{"compound": "Hf2Cu2Al", "space_group": "P4/mbm", "method": "DFT-r2SCAN", "plasma frequency [eV]": 3.38, "rms Fermi velocity [×10⁵ m/s]": 3.86, "resistivity times mean free path [×10⁻¹⁶ Ω m²]": 17.3, "lowest plasma frequency [eV]": 2.25, "highest plasma frequency [eV]": 4.90, "resistivity times mean free path along best axis [×10⁻¹⁶ Ω m²]": 8.35}